First-principles data

* free-standing Hf0.5Zr0.5O2 slab (parent phase: tetragonal P42/nmc, orientation: (101), cation layers: 5), -3% equibiaxial strain, adsorbate-free, plane-by-plane Hf/Zr alternation, hkl relative to a 3.6 × 3.6 × 5.2 Å cell: r²SCAN+rVV10 (remark: not checked against measurements) layer-averaged bond length for cation layer 1 (layer 1 at the positive polar face) 2.157 angstrom, layer-averaged bond length for cation layer 2 (layer 1 at the positive polar face) 2.145 angstrom, layer-averaged bond length for cation layer 3 (layer 1 at the positive polar face) 2.146 angstrom, layer-averaged bond length for cation layer 4 (layer 1 at the positive polar face) 2.149 angstrom, layer-averaged bond length for cation layer 5 (layer 1 at the positive polar face) 2.159 angstrom
* free-standing HfO2 slab (parent phase: polar orthorhombic Pca21, orientation: (001), cation layers: 2), [001] polar axis, two-sided H2O adsorption, 2 per side per 26 Å² cell, sides defined by the as-cut polarization: r²SCAN+rVV10 (remark: not checked against measurements; the film left that phase as it relaxed, and what it became depends on the search) layer-averaged bond length for cation layer 1 (layer 1 at the positive polar face) 2.120 angstrom, layer-averaged bond length for cation layer 2 (layer 1 at the positive polar face) 2.120 angstrom
* free-standing ZrO2 slab (parent phase: tetragonal P42/nmc, orientation: (001), cation layers: 6), Miller indices referred to a 3.6 × 3.6 × 5.2 Å cell, 2 H2O adsorbed per 26 Å² surface cell on each side: r²SCAN+rVV10 (remark: not checked against measurements; the film left that phase as it relaxed, and what it became depends on the search) average bond length d_avg in cation layer 1 from the surface (mean of both sides of the slab) 2.131 angstrom, average bond length d_avg in cation layer 2 from the surface (mean of both sides of the slab) 2.123 angstrom, average bond length d_avg in cation layer 3 from the surface (mean of both sides of the slab) 2.125 angstrom